First-principles data

[r2SCAN+rVV10] trigonal TiSe2(0001) deposited on rhombohedral NdAlO3(0001): minimum distance across the interface d_min = 2.89 angstrom, interfacial dipole shift = 0.01 eV